Simulation summary

When the H2O/2OH defect from one additional water molecule in amorphous In-Ga-Zn-O (cation composition 1:1:2) (at a site beside a void where it rests at charge 0 as two hydroxyls, with O bonded to Ga at 1.89 Å, Zn at 2.05 Å, and O bonded to Ga at 1.91 Å, In at 2.11 Å, Fermi level at the conduction band minimum, against water vapour) is calculated with r2SCAN meta-GGA (remark: a learned potential made the glass; not checked against measurements, and a related check on crystals missed; without dispersion; one site in one model), the energy required to form the defect in charge state 0 is -1.34 eV.
We ran r2SCAN+rVV10 on a surface Ru atom (bonded to 9 Ru, and to S of the adsorbate; 1.2 Å below the adsorbate-free surface's top heavy atom) beside intact adsorbed MeSH on Ru(0001)-p(2×2)-O (θ = 1/4, hcp sites) (adsorbate coverage of 0.99 per nm²) and found that its smallest bond length d(Ru–Ru) is 2.59 angstrom, its longest Ru–Ru bond is 2.72 angstrom and its length of the Ru-S bond to the adsorbed species is 2.39 angstrom.